| formula | symmetry | case | theory | result |
|---|---|---|---|---|
| VSi2 | P6222 | N migration by the interstitial mechanism, at the highest saddle for diffusion within the (001) plane, N next to 3 Si and 2 V | r²SCAN | d_min(N-Si) 1.75 angstrom; d_min(N-V) 1.87 angstrom; distance between the N atom and the closest Si site of the perfect lattice 1.49 angstrom; nitrogen hopping distance 1.51 angstrom |
| WSi2 (tungsten silicide) | I4/mmm | diffusion of interstitial nitrogen, highest-energy transition state of (001) in-plane migration, N with 2 Si and 2 W neighbors | r²SCAN | d_min(N-Si) 1.74 angstrom; d_min(N-W) 1.97 angstrom; distance between the N atom and the closest Si site of the perfect lattice 1.43 angstrom; nitrogen hopping distance 1.15 angstrom |